Calculations on the (100) surface of Ti3Ga [Pmmn] (thickness t = 6.9 Å) with CHGNet 0.3.0 (machine-learned potential) yield a surface energy of 1.11 J m⁻². With HISS, we obtain for Y3Rh3In2 [P63/mcm] a density of states within about 0.4 eV of the Fermi energy of 0.471 states/eV per atom. With HSE06, we obtain for Ca4IrCu [C2/c] a density of states within about 0.4 eV of the Fermi energy of 0.430 states/eV per atom. Calculations on the (110) surface of IrCo2Al [P4/mmm] (thickness t = 3.7 Å) with LDA yield a total magnetic moment per atom of 0.71 μB/atom. With PBEsol, we obtain for Ge [R-3m] a C11 of 114.2 GPa, a C12 of 40.43 GPa, a C13 of 75.89 GPa, a C33 of 81.51 GPa and a C44 of 12.73 GPa. With HSE06, we obtain for the (10-11) surface of RuPt2Al4 [R-3m] (thickness t = 10.8 Å) a work function φ of 4.44 eV. Calculations on the (110) surface of Gd2AgZn [P4/mmm] (thickness t = 7.6 Å) with r2SCAN yield a work function φ of 3.36 eV. With r2SCAN+D4, we obtain for the (010) surface of KAsF6 [C2/m] (thickness t = 3.8 Å) a valence band maximum below the vacuum level of 9.92 eV. Calculations on the (110) surface of Nb8V2Mo [C2/m] (thickness t = 8.7 Å) with vdW-DF3-opt2 yield a work function φ of 4.17 eV. With HISS, we obtain for the (100) surface of MgZn2Te3 [I-4m2] (thickness t = 6.5 Å) a valence band maximum below the vacuum level of 6.11 eV. Calculations on the (001) surface of CoCrP2 [P21/m] (17.3 Å film) with r2SCAN yield a density of states within about 0.2 eV of the Fermi energy of 0.722 states/eV per atom. With r2SCAN, we obtain for a Be_Fe center in Fe3Ge [Pm-3m] (1 in every 24 substituted) a density of states within about 0.4 eV of the Fermi energy of 0.498 states/eV per atom, a spin polarisation near the Fermi level of -11.63 % and a largest on-site spin moment of 2.810 μ_B. With vdW-DF2, we obtain for a Cl_i^{0} center in Rb2PdF2Cl2 [Cmmm] (28-atom supercell, referenced to the pure elements) (remark: doubtful: it includes the strain energy of another functional's geometry) a formation enthalpy of 0.43 eV. Calculations on the (110) surface of CaYS2 [P4/mmm] (8.3 Å film) with MVS yield a density of states within about 0.2 eV of the Fermi energy of 0.266 states/eV per atom. With r2SCAN+rVV10, we obtain for Al substituting for Ni in BaNi2As2O8 [R-3] (1 in 8) a net magnetic moment of the simulation cell (spin only) of 13.07 μ_B and a largest on-site spin moment of 1.621 μ_B. Calculations on a W_Ta center (site 1 of 3) in ordered Ta0.75Nb1.25C [P3m1] (1 in every 12 substituted) with PBEsol yield a density of states within about 0.4 eV of the Fermi energy of 0.414 states/eV per atom. With HLE17, we obtain for ordered Mg0.5Hg0.5SiP2 [I-4] (remark: doubtful) a m_h* (harmonic average over directions) of 0.421 m_e. With HSE06, we obtain for an Ir_Co center in olivine CoPO4 (1 in every 8 substituted) (remark: not the ground state; doubtful: the result may owe much to the strain of another method's geometry) a theoretical largest spacing between adjacent energy levels near the Fermi level of 0.500 eV and a theoretical electronic gap between occupied and empty levels of 0.306 eV. Calculations on Ba3Au4 [Immm] with MACE-MPA-0 (machine-learned potential) yield a Hill shear modulus of 13.96 GPa, a polycrystalline Young's modulus (Hill) of 36.91 GPa, a Poisson's ratio (Hill) of 0.322, a longitudinal wave velocity of the polycrystalline aggregate of 2.474 km s⁻¹, an aggregate shear-wave velocity V_S of 1.268 km s⁻¹ and a θ_D^el of 132.1 K. With PBEsol, we obtain for the (010) surface of Fr4RbBr5 [Immm] (10.9 Å film) a conduction band minimum below the vacuum level of 1.71 eV. Calculations on MgCN2 [R-3m] with r2SCAN yield an electron band mass of 0.94 m_e. Calculations on the (110) surface of ScPt5Zn4 [P4/mmm] (thickness t = 6.1 Å) with r2SCAN (remark: doubtful) yield a density of states within about 0.2 eV of the Fermi energy of 0.351 states/eV per atom. Calculations on the (100) surface of Sr2CuGe2O7 [P-42_1m] (thickness t = 12.4 Å) with SOGGA (remark: doubtful: it includes the strain energy of another functional's geometry) yield a surface energy of 0.91 J m⁻². Calculations on a Cd_Ga center (6-fold site) in Y3Cu2Ga9 [C2/m] (1 in every 18 substituted) with PET-OMat-S (machine-learned potential) yield an energy of substitution of 0.49 eV. Calculations on the (11-20) surface of BaYPd2Ga2 [P-3m1] (thickness t = 4.5 Å) with r2SCAN yield a work function φ of 3.33 eV. Calculations on ordered In0.25Ga0.75P [Pm-3m] with r2SCAN yield a volume per atom of 17.9 Å3/atom. With WC, we obtain for an In_Ta center (7-fold site) in Ta3B4 [Immm] (16.7% In substitution) a density of states within about 0.4 eV of the Fermi energy of 0.237 states/eV per atom. Calculations on the (11-20) surface of InGa3P3Sb [P3m1] (10.1 Å film) with LDA yield a theoretical band gap E_g of 0.93 eV. Calculations on a neutral Sr vacancy (10-fold site) in Sr2OTe [P4/nmm] (32-atom cell, from the pure elements) with r2SCAN yield a formation enthalpy of 6.23 eV. Calculations on a sheet of UWO4F4 with SOGGA yield a work function φ of 7.90 eV. Calculations on a C_N center in Mn3AuN [Pm-3m] (1 in every 8 substituted) with r2SCAN (remark: not the ground state) yield an energy of substitution of 1.37 eV. Calculations on the (001) surface of clinopyroxene CaZnGe2O6 [C2/c] (thickness t = 7.9 Å) with HISS yield a theoretical band gap E_g of 5.47 eV.